Al2Cu3Pd4 [P-3m1, no. 164] by DFT (r2SCAN) → bulk modulus 172 GPa
FeBiCaO5 [P2_1/c, no. 14] by r2SCAN+U → bulk modulus 86 GPa
Tm10S19 [P4_2/n, no. 86] by DFT (r2SCAN) → bulk modulus 95 GPa
C12H8CuN6O7 [C2/c, no. 15] by r2SCAN+rVV10 → bulk modulus 21 GPa